Simulation summary

Zn$_{4}$MgHf (No. 51), under biaxial strain of -0.75% in the (001) plane / PBE / distance from Hf to its farthest first-shell neighbor: 3.181 Å / out-of-plane strain normal to (001): 0.531 %
NbCuNa$_{2}$O$_{4}$ (No. 187), pressurized to 1.5 GPa / PBE / volume change: -2.754 %
NbZrSrKO$_{6}$ (No. 129), under biaxial strain of +1.5% in the (001) plane / r2SCAN / elastic strain energy: 7.348 meV atom⁻¹ / average in-plane stress (tensile positive): 5.767 GPa
Ta2O5 (Cmmm), +2% biaxial strain in the (100) plane / PBEsol / a-axis lattice constant: 3.793 Å / cell length b: 13.28 Å / c: 3.943 Å / volumetric mass density: 7.390 g cm⁻³ / mean NN distance: 1.950 Å / min. Ta–1NN distance: 1.916 Å [experiment: unstrained Ta2O5 (phase not stated): density = 8.2 g/cm³ (printed as specific gravity)]
Zn$_{2}$CdSSe$_{2}$ (No. 8), +0.5% uniaxial strain parallel to [100] / PBE / mean atomic volume: 24.2 A^3/atom
Al2AsSb (R3m), +2% biaxial strain in the (11-20) plane, other dimensions held / PBE / elastic strain energy: 8.603 meV atom⁻¹ / average in-plane stress (tensile positive): 2.520 GPa
Rh6PbGe (P-6m2) / PBEsol (remark: doubtful: it includes the strain energy of another functional's geometry) / formation energy per atom: -0.04 eV per atom
LiAu2Sb2 (I4/mmm) / PBEsol / DOS near E$_{F}$ (about ±0.2 eV): 0.286 states/eV per atom